{"compound": "reaction Ru(cymene)(tmm)* → Ru(cyclo[C(C(CH3)2)CHCHC(CH3)CHCH])(tmm)* + H* on Ru(0001) precovered with 1.9 tmm per nm²", "system": "1.59 nm² cell, cymene: p-cymene, tmm: trimethylenemethane", "method": "optB88-vdW//rev-vdW-DF2", "remark": "the same calculation in rev-vdW-DF2 missed its lab check on clean surfaces' barriers; the barrier may be too high, as the path starts above the reactants' lowest state; it binds differently on the clean surface", "E_TS(covered) − E_TS(clean), both relative to the gas phase [eV]": 1.58}